Simulation summary

LDA gives a (0001)-oriented surface of low quartz (silica) (7.3 Å thick) (remark: doubtful: it includes the strain energy of another functional's geometry) an E_surf of 2.48 J/m². As measured, SiO2 (quartz, P3121) has a mean surface energy of 0.78 J/m² (powder).

MACE-MPA-0 (machine-learned potential) gives the neutral As vacancy (next to 2 Al and 2 In) in AlAs3GaIn [Imm2] (supercell size: 30 atoms, reference: pure elements) a ΔEf of 2.31 eV.

revPBE+D3(BJ) predicts that ordered AlSb0.75As0.25 [P-43m] (remark: doubtful: it includes the strain energy of another functional's geometry) has an energy relative to the composition-weighted average of AlSb and AlAs in their F-43m forms of 21.94 meV per atom.

PBEsol predicts that Zn substituting for Ga in LiGaSSe [Pmn21] (1 in 8) (remark: doubtful: the moment doesn't fit the electron count, so bands are partly filled on this k-mesh) has a net spin magnetisation per cell of 0.533 μ_B and a highest spin moment of any atom of 0.083 μ_B.

PBEsol gives HfNi2Si2 (100) [I4/mmm] (5.6 Å thick) an average DOS within approximately ±0.2 eV of the Fermi level of 0.749 states/eV per atom.

PW91 gives pyrite-type nickel diarsenide [Pa-3] a heat of formation of -0.25 eV/atom.

PBEsol predicts that AlGaIn2O6 [Cm] has a density of 5.789 g/cm^3, an average distance from each atom to its closest neighbor of 1.873 Å, an a of 12.93 Å, a b-axis lattice constant of 3.202 Å, a cell parameter along the c axis of 5.972 Å and a lattice angle β of the conventional cell of 101.4 degrees.

PBE+D3(BJ) predicts that substitutional Sb on the Ge site (site 2 of 4) in GeN4Si2 [P1] (on 1 of 4 sublattice sites) has a net spin magnetisation per cell of 1 μ_B and a highest spin moment of any atom of 0.449 μ_B.

PBEsol gives a thin film exposing the (111) face of MgZr3 (thickness: approx. 10 Å) an E_vac − EF of 4.08 eV.

LDA gives Ba6BiNa2O12Sb [R-3] a bulk modulus B0 of 94 GPa.

BLYP predicts that AsCo2I (11-20) [P-6m2] (7.2 Å thick) has an E_vac − EF of 3.96 eV.

vdW-DF-cx predicts that AsNbPTa (010) [Imm2] (3.4 Å thick) has a conduction band minimum below the vacuum level of 4.88 eV.

LDA predicts that the (11-20) surface of Ga2NP [R3m] (7.0 Å film) has a computed min. direct gap of 1.012 eV.

LDA predicts that a (001) film of TiO2 (about 9 Å thick, with Se for the outermost O) has an E_vac − EF of 5.49 eV.

PBE gives AlGa3O12Zn6 [Pm] a hole eff. mass (directional harmonic avg.) of 0.985 m0 and an energy relative to the composition-weighted average of Zn3Ga2O6 and Zn3Al2O6 in their R3m forms of 15.04 meV per atom.

r²SCAN gives ordered Sn0.5Ge0.5O2 (100) [P-421m] (6.9 Å thick) a conduction band minimum below the vacuum level of 6.02 eV.

PBE predicts that MgO3Ru [R3c] has an average DOS within approximately ±0.4 eV of the Fermi level of 0.466 states/eV per atom, a spin polarisation near the Fermi level of -42.49 % and a highest spin moment of any atom of 1.109 μ_B.

revPBE+D3 predicts that Be2CdSe3TeZn [Cm] has a hole eff. mass (directional harmonic avg.) of 0.313 m0 and an energy relative to the composition-weighted average of Be2CdZnTe4 and Be2CdZnSe4 in their Cm forms of -0.783 meV per atom.

PBEsol predicts that the neutral Ti vacancy (site 2 of 2) in GeHfO8Ti2 [Cmm2] (periodic cell with 24 atoms) has a mean outward NN displacement Δr around the defect of 0.147 Å and a greatest distance moved by any host atom of 0.186 Å.

PBEsol predicts that ordered PbTe0.5S0.5 [P4/mmm] (remark: doubtful) has a Voigt–Reuss–Hill shear modulus of 28.27 GPa, a Young's modulus (Voigt–Reuss–Hill average) of 71.63 GPa, a ν_VRH of 0.267, a polycrystalline longitudinal sound velocity of 3.335 km/s, a polycrystalline transverse sound velocity of 1.880 km/s and a ΘD (elastic) of 200.8 K.

LDA predicts that Na3LiS4 [P-6m2] (remark: doubtful: it includes the strain energy of another functional's geometry) has a heat of formation of -1.01 eV/atom.

PET-OMat-S (machine-learned potential) predicts that Cu6Zn (100) [C2/m] (15.4 Å thick) has an E_surf of 1.64 J/m².

r²SCAN predicts that substitutional Ga on the Co site (next to 6 Co, 3 Fe and 3 Ni) in Co4FeNi3 [P3m1] (with 25% gallium) has an average DOS within approximately ±0.4 eV of the Fermi level of 0.865 states/eV per atom, a spin polarisation near the Fermi level of -65.12 %, a net spin magnetisation per cell of 9.954 μ_B and a highest spin moment of any atom of 2.595 μ_B.

MACE-MPA-0 (machine-learned potential) gives the neutral Ga vacancy in IGZO [R3m] (supercell size: 28 atoms, reference: pure elements) a ΔEf of 8.09 eV.

r²SCAN predicts that substitutional Sn on the Sb site in ordered In0.5Al0.5Sb [P-4m2] (on 1 of 16 sublattice sites) has a substitutional energy of 1.05 eV.

RPBE predicts that a 2D slab of Al5GaS3Se3 (remark: doubtful) has an electron effective mass of 0.54 m0.

PBEsol gives Al11Ti3W2 [P4mm] an average DOS within approximately ±0.4 eV of the Fermi level of 0.413 states/eV per atom.

r²SCAN gives the (100) surface of FeAs2 [Pnnm] (13.1 Å film) an E_surf of 2.29 J/m².

LDA gives a 2D slab of ordered InTe0.5Se0.5 [R3m] (number of layers: 2) a hole eff. mass (directional harmonic avg.) of 1.510 m0.

PBEsol gives substitutional Cr on the vanadium site in FeN2V [P-4m2] (on 1 of 8 sublattice sites) a substitutional energy of 0.85 eV.

PBEsol gives a thin film exposing the (100) face of TaW (t ≈ 8 Å, outermost Ta atoms replaced with Nb) an E_vac − EF of 3.35 eV.

PBE predicts that ordered Si0.5Ge0.25Sn0.25 (11-20) [P3m1] (H-terminated 4.1 Å slab) has a centre-to-centre vertical distance between the film's highest and lowest atoms other than hydrogen of 2.145 Å and a d_min (non-H atoms only) of 2.406 Å.